eulytine-type Bi4Ge3O12 (110)/cubic CuI (110) heterojunction | r2SCAN+rVV10 with HSE06 band edges | valence band lineup (film measured from the substrate): -2.42 eV | conduction band lineup (film measured from the substrate): -0.392 eV